Crystal; Method; Remark; Decimal logarithm of the current density due to tunnelling at breakdown [A/cm²]
3C-AlGaN₂ (20 µm thick, doping 5.5e15 cm⁻³); Band-to-band tunnelling model with HSE06 gap and PBE momentum matrix elements; -; -17.5
wz-SiC (thickness t = 6 µm, doping N = 1 × 10¹⁶ cm⁻³); Quantum ESPRESSO (PBE); an upper limit; -20
3C-BN (20 µm thick, doping 2.5e15 cm⁻³); Band-to-band tunnelling model with HSE06 gap and PBE momentum matrix elements; an upper limit; -20
3.3 µm of 3C-BN, doped to 7e15 cm⁻³; Band-to-band tunnelling model with HSE06 gap and PBE momentum matrix elements; an upper limit; -20
4H-C drift layer (10 µm, 1e16 cm⁻³ doping); Band-to-band tunnelling model with HSE06 gap and PBE momentum matrix elements; an upper limit; -20
3C-BP (10 µm thick, doping 7e15 cm⁻³); VASP (PBE); an upper limit; -20
wz-AlGaN₂ (thickness t = 20 µm, doping N = 1.2 × 10¹⁶ cm⁻³); Band-to-band tunnelling model with HSE06 gap and PBE momentum matrix elements; -; -15.5
0.65 µm of Al3GaSb4, doped to 1e15 cm⁻³; band-to-band tunnelling in the simulated diode, from HSE06-matched PBE bands; an upper limit; -20
2H-AlP (thickness 5 µm, doping 1E17 cm⁻³); VASP (PBE); an upper limit; -20
1.15 µm of Al2Ga2As3P, doped to 1e15 cm⁻³; band-to-band tunnelling in the simulated diode, from HSE06-matched PBE bands; an upper limit; -20